compound & space group & case & method & result \\
\hline
Ni3Bi2S2 & C2/m & - & DFT-r2SCAN & G-modulus 20 GPa; Young's modulus 54 GPa \\
InRbTe$_{2}$ & I4/mcm & - & DFT-HSE06 & calculated direct band gap 2.17 eV; calculated E$_{g}$ (with SOC) 1.58 eV \\
Sr$_{3}$Li$_{4}$Si$_{2}$N$_{6}$ & C2/m & - & DFT-HSE06 & calculated direct band gap 3.24 eV; calculated E$_{g}$ (with SOC) 3.22 eV \\
CrB-type ZrAl & Cmcm & - & DFT-r2SCAN & mean E$_{vac}$ for a set of vacancies 2.48 eV \\
Sc$_{3}$SeS$_{3}$ & I4$_{1}$32 & - & r2SCAN+rVV10 & B$_{0}$ 72 GPa \\
V$_{2}$TiC$_{2}$ & Immm & interstitial B atom & DFT-r2SCAN & B–host binding energy for a single guest atom 0.35 eV; lattice volume expansion due to a single boron interstitial 1.6 Å3; change in the cell's net magnetic moment due to a single boron interstitial 0.00 μB \\
Dy2Ru2Be & Immm & - & DFT-r2SCAN & B$_{0}$ 117 GPa \\
Y$_{2}$PbTe$_{4}$ & P2/m & - & DFT-HSE06 & calculated direct band gap 1.74 eV; calculated E$_{g}$ (with SOC) 1.33 eV \\
SnGa$_{2}$CdAs$_{4}$ & I-42m & - & DFT-PBEsol & net magnetic moment μ 0.0 μB/atom \\
InScS$_{3}$ & I4$_{1}$/amd & - & DFT-r2SCAN & STH binding energy 0.37 eV; self-trapped hole level depth 1.23 eV \\
Tl3BiTe & P21/m & - & DFT-r2SCAN & B$_{0}$ 19 GPa \\
Nb$_{3}$B$_{2}$(100) surface & P4/mbm & - & DFT-r2SCAN & surface energy per unit area 3.3 J/m2 \\